HSEsol predicts that Ca2PtPd (No. 225) (remark: without LO-TO splitting) has a highest Γ-point phonon frequency of 229 1/cm.
PBEsol predicts that ordered Mg0.25Cd0.25Zn0.5S (No. 111) (+2% (001) biaxial strain) (remark: without LO-TO splitting) has a highest Γ-point phonon frequency of 345 1/cm.